Simulation summary

According to RPBE ΔSCF on r²SCAN+rVV10 geometries, a surface Ir atom (bonded to 9 Ir, and to C of the adsorbate; 1.3 Å below the adsorbate-free surface's top heavy atom; one of 3 alike) beside reacted hexafluorobutadiene (split into F (on Ir) and C4F5 (on Ir and O)) on Ir(111) surface with a 1/4 ML (2×2) oxygen overlayer in fcc hollow sites (at a coverage of 0.98/nm²) (remark: its lab check passed, but had no case like this; other products may be lower) has an E_B(Ir 4f7/2) (E_F = 0, calibrated to one experimental line) of 60.71 eV and a binding energy offset of the iridium 4f7/2 photoemission peak from the substrate's own peak of -0.10 eV.